First-principles data

Crystal, Symmetry, Case, Method, Remark, Workfunction [eV]
TaRhGe, Pnma, "(010) surface, 3.8 Å film", WC, doubtful, 4.40